Simulation summary

BiAlMo2Nb4 (space group Pmmm) was studied in r2SCAN meta-GGA, where its volume equals 17.6 A^3/atom.
CrPoBr (space group P21/m) was studied in r2SCAN+rVV10, where its volume equals 27.6 A^3/atom.